Calculated properties

Formula	Space group	Theory	Total magnetic moment per atom [Bohr magnetons per atom]
ZnCdHg2S4	I-42m	HSEsol	0.0
CdIn2SnAs4	I-42m	r2SCAN+rVV10	0.0
Zn2Pd2Sr	I4/mmm	r²SCAN	0.0
AlGa3Y3	Cmcm	r²SCAN	0.0